Simulation summary

At the LAK on r²SCAN geometries level, an In atom (neighbours O at 2.04, 2.09, 2.10, 2.18 and 2.26 Å; nearest metal In at 3.13 Å; 4.93 Å from the defect) at an O vacancy (charge +1; the missing O was bonded to 2 Ga and 1 Zn; nearest metals Ga at 1.8 Å, Ga at 2.0 Å, Zn at 2.5 Å, Zn at 3.1 Å and In at 3.3 Å) in amorphous InGaZnO4 quenched at 270 K/ps (remark: not checked against measurements; a learned potential made the glass; the isotropic part lacks core polarization; this form is never the stable one in HSE06) shows an isotropic hyperfine constant A_iso of ¹¹⁵In of 65.0 MHz, a principal ¹¹⁵In hyperfine coupling constant of least magnitude of 62.2 MHz, a principal value of A(¹¹⁵In) with the second-largest magnitude of 62.6 MHz and a largest-magnitude principal value of the ¹¹⁵In hyperfine tensor of 70.2 MHz.